Simulation summary

Cu at the Σ9 (114)[1-10] symmetric tilt grain boundary in bcc W, one solute atom per 0.85 nm²
functional: r2SCAN meta-GGA
remark: not checked against measurements
E(solute at its most stable site on either fracture surface) − E(solute on a substitutional site in bulk W): -2.32 eV